Computed values

SrFeAsH (P4/nmm)
functional: r2SCAN
mean electron mass: 0.63 electron masses

monoclinic TlSbS2 (thallium antimony sulfide) (#15)
functional: HSE06
calculated band gap: 1.90 eV
lab value: TlSbS2 (P-1): band gap = 1.42 eV (thermal gap, conductivity vs temperature)

monoclinic NaScAs2O7 (#5)
functional: G0W0 with spin-orbit coupling
calculated band gap: 6.99 eV

rhombohedral ScTi4C2N3 (#166)
functional: r2SCAN
volume: 10.1 Å³ per atom